Simulation summary

compound; space group; case; functional; remark; result
Cu2LaMg2; I4/mmm; -; HSE; -; near-Fermi-level density of states (DOS, window half-width ≈ 0.2 eV) 0.591 states/eV per atom
Sr2PtAl; R3m; -; MACE-MPA-0 (machine-learned potential); -; "C44 7.23 GPa; Poisson's ratio (Voigt–Reuss–Hill average) 0.327; vL (polycrystal) 2.723 km s⁻¹; polycrystalline transverse sound velocity 1.381 km s⁻¹; Debye temperature derived from elastic moduli 142.2 K"
Br5HfIRb2; I4mm; +2.25% shear strain between [110] and [001]; vdW-DF3-opt1; -; computed band gap 2.54 eV
IrLu; P63/mmc; -1.2% uniaxial strain along [0001]; r²SCAN; -; "unit cell dimension a 4.352 Å; c lattice constant 5.247 Å; D_calc 14.17 g/cc; mean distance to the closest neighbouring atom 2.729 Å; shortest center-to-vertex distance in the Ir coordination polyhedron 2.624 Å; distance from Ir to its farthest first-shell neighbor 2.834 Å"
Te4Sb3AsCl4; Cm; -; PET-MAD-S 1.6+D3(BJ) (machine-learned potential); -; lowest optical phonon frequency at Γ (imaginary shown as negative) 29.13 cm-1
Cd5SSe3Te; R3m; -2.4% uniaxial strain along [11-20]; PET-MAD-S 1.6 (machine-learned potential); without LO-TO splitting; ω_max(Γ) 274 cm-1
I6Na2SnSr; R3; -; r²SCAN; -; static εr 10.7
Ba2O6SeZn; Fm-3m; -1.2% biaxial strain in the (001) plane; r2SCAN+D3(BJ); -; volume per atom 12.5 Å³ per atom